Rb6Au2O (space group P21/c, monoclinic); r²SCAN; main component Vzz of the EFG tensor at Au 4.80 ×10²¹ V/m²; quadrupole asymmetry parameter for gold 0.14; Au quadrupolar coupling magnitude 63.5 MHz; maximum gold nuclear quadrupole resonance (NQR) frequency 31.9 MHz; quadrupole asymmetry parameter for oxygen 0.35
Ge2As2Te5 (space group P-3m1, trigonal), mobile holes (h⁺); HSE06 + SOC; peak thermoelectric power factor per relaxation time at 900 K 97 ×10¹⁰ W/(m K² s)
YFe2Co (space group R-3m); r2SCAN + SOC; MAE per unit volume 0.19 MJ/m³; magnetocrystalline anisotropy (MCA) 0.025 meV per magnetic atom; anisotropy field 0.43 T; dimensionless magnetic hardness (κ) 0.44; theoretical maximum energy product 233 kJ/m³
LiP (space group P21/c); HSE06 + SOC; intrinsic Seebeck coefficient along the direction of highest electrical conductivity at 900 K -48 uV/K
BaCa2Ag (space group P4/mmm, tetragonal); r²SCAN; D(EF) 0.53 per eV per atom; γ_band 4.96 mJ/(mol K²)
SrPtGa (space group P63/mmc, hexagonal); r²SCAN; main component Vzz of the EFG tensor at Pt 21.1 ×10²¹ V/m²; quadrupole asymmetry parameter for platinum 0.00
CdGa4Sb4S (space group R3m, rhombohedral), mobile electrons; HSE06 + SOC; peak thermoelectric power factor per relaxation time at 300 K 5.6 ×10¹⁰ W/(m K² s); peak thermoelectric power factor per relaxation time at 600 K 21 ×10¹⁰ W/(m K² s)
KAuZrSe3 (space group P21/m, monoclinic); r2SCAN+rVV10; Au quadrupolar coupling magnitude 92.3 MHz; maximum gold nuclear quadrupole resonance (NQR) frequency 47.6 MHz
CdZnTe2 (space group Cm); r2SCAN+rVV10; Cd RMS displacement per axis at 0 K 0.048 Å; Zn RMS displacement per axis at 0 K 0.051 Å; Te RMS displacement per axis at 0 K 0.041 Å
SrFe2In3 (space group Cmcm, orthorhombic); r2SCAN + SOC; orbital magnetic moment of iron with spins along c 0.083 Bohr magnetons
Zr6MnAu2 (space group P-62m, hexagonal); r²SCAN; Au quadrupolar coupling magnitude 406 MHz; maximum gold nuclear quadrupole resonance (NQR) frequency 203 MHz
HfCr2CP (space group Cmcm, orthorhombic); r2SCAN + SOC; Hf orbital moment for magnetization along [0 1 0.19] -0.004 Bohr magnetons; Cr orbital moment for magnetization along [0 1 0.19] 0.004 Bohr magnetons; Hf orbital moment for magnetization along [0 −0.08 1] -0.002 Bohr magnetons; Cr orbital moment for magnetization along [0 −0.08 1] 0.001 Bohr magnetons
cubic Ca2Ge, missing Ca atom (V_Ca); r2SCAN with HSE06 band edges (remark: further charges may be stable); (+3/+2) defect level above the top of the valence band 0.20 eV; (+3/+2) defect level below the bottom of the conduction band 0.83 eV; (+2/−1) defect level above the top of the valence band 0.38 eV
Ca2AlVO5 (space group Cm, monoclinic); r2SCAN+U shifted to the HSE06 gap; Abbe number 4.8
Y8AuGe5 (space group I-4), 197Au Mössbauer spectrum; r²SCAN; QS(Au) -4.22 mm/s; main component Vzz of the EFG tensor at Au -39.8 ×10²¹ V/m²; quadrupole asymmetry parameter for gold 0.00
Ba3Pt8Au (space group R3m, rhombohedral), Mössbauer signal from 197Au nuclei; r²SCAN; QS(Au) -0.33 mm/s; main component Vzz of the EFG tensor at Au -3.08 ×10²¹ V/m²; quadrupole asymmetry parameter for gold 0.00
Hf3O3N2 (space group Cmcm, orthorhombic), Hf-site Al (Al_Hf), site 4c at 0 0.19 0.25, in the growth that favours it most; r2SCAN with HSE06 band edges (remark: further charges may be stable); formation energy in the 0 charge state with the Fermi level at the valence band maximum 3.56 eV; formation energy in the -1 charge state with the Fermi level at the valence band maximum 4.19 eV
AgAu2Bi2 (space group P4/mbm, tetragonal); r²SCAN; main component Vzz of the EFG tensor at Au -4.03 ×10²¹ V/m²; quadrupole asymmetry parameter for gold 0.36; Au quadrupolar coupling magnitude 53.3 MHz; maximum gold nuclear quadrupole resonance (NQR) frequency 27.2 MHz
Ca8AuZn2 (space group C2/m, monoclinic); r²SCAN; nearest-neighbour Ca–Zn distance 3.05 Å; nearest-neighbour Ca–Au distance 3.15 Å
YFe2B6 (space group Immm, orthorhombic); r2SCAN + SOC; Fe orbital moment for magnetization along [0 1 −0.39] 0.022 Bohr magnetons; orbital moment of Fe for a-axis magnetisation 0.022 Bohr magnetons
wurtzite GaN (space group P63mc, hexagonal), N-site As (As_N); HSE (remark: further charges may be stable); ZPL position for electron capture by a center of charge +1 2.70 eV; Franck-Condon shift dFC for capture of an electron by a center of charge +1 0.53 eV; avg. phonon energy (e⁻ capture at q = +1) 59 meV; emission peak energy for radiative electron capture in charge state +1 2.17 eV; luminescence band width at 300 K for capture of an electron by the defect with charge +1 0.46 eV
LaPtGa3 (space group I-4m2, tetragonal); r²SCAN; main component Vzz of the EFG tensor at Pt -12.6 ×10²¹ V/m²; quadrupole asymmetry parameter for platinum 0.00
Cu2CrTe4 (space group I-42m, tetragonal); r2SCAN + SOC; orbital magnetic moment of tellurium with spins along c 0.025 Bohr magnetons; orbital moment of Cu for a-axis magnetisation 0.002 Bohr magnetons; orbital moment of Te for a-axis magnetisation 0.023 Bohr magnetons
Nb8Fe2PdSb4 (space group I-42m, tetragonal); r²SCAN (remark: With all its spins parallel, the crystal lies 13 meV per spin above this order in r2SCAN, which is far less than in the model. So its spins don't follow the model, and none of these values can be relied on); AFM–PM transition temperature TN 283 K; mean-field estimate of the ordering temperature 354 K; Curie–Weiss temperature -181 K; bandwidth of spin-wave excitations 91 meV; spin-wave velocity along the fastest direction 38 km s⁻¹